First-principles data

A substitutional Fe impurity at the Al site in amorphous Al25Hf12.5O62.5 (site average) was studied in HSE06 (remark: this method missed its lab check; a learned potential made the glass), where its E_vert(-2→-1) referenced to the valence band maximum equals 3.65 eV and its E_c − E_vert(-2→-1) equals 2.12 eV.
Within HSE06, a substitutional Cu impurity at the Ti site in amorphous O66.67Ti33.33 (site average) (remark: this method missed its lab check; a learned potential made the glass) is found to have an E_vert(-3→-2) referenced to the valence band maximum of 2.39 eV and an E_c − E_vert(-3→-2) of 1.85 eV.
Within HSE06, a substitutional Pt impurity at the Si site in amorphous O66.67Si33.33 (site average) (remark: this method missed its lab check; a learned potential made the glass; HSE06 spreads holes too much in silica) is found to have an E_vert(-1→0) referenced to the valence band maximum of 2.23 eV, an E_c − E_vert(-1→0) of 5.27 eV, an E_vert(-1→-2) referenced to the valence band maximum of 6.76 eV, an E_c − E_vert(-1→-2) of 0.73 eV, an E_vert(-2→-1) referenced to the valence band maximum of 4.11 eV and an E_c − E_vert(-2→-1) of 3.38 eV.
C at an interstitial site in amorphous Hf16.67O66.67Si16.67 (site average) was studied in HSE06 (remark: this method missed its lab check; a learned potential made the glass; only 3 of 6 sites gave a value), where its E_vert(+2→+1) referenced to the valence band maximum equals 5.05 eV and its E_c − E_vert(+2→+1) equals 0.92 eV.